DFT results

When the neutral Y vacancy (V_Y) in Y2PdAg intermetallic in P4/mmm, #123 (32-site supercell, all Δμ = 0 relative to the elemental phases) is calculated with HSE (remark: doubtful: it includes the strain energy of another functional's geometry), the defect formation enthalpy ΔH_f is 1.8 eV.